C15 Laves phase BaPd$_2$ (No. 227) / r²SCAN / reflectance trough wavelength: 400 nm / reflectance at the dip: 42 %
Bi2 F8 Fe1 (No. 12) / r2SCAN+U+rVV10 / distance between the nearest iron and fluorine atoms: 2.07 Å / distance between the nearest bismuth and fluorine atoms: 2.24 Å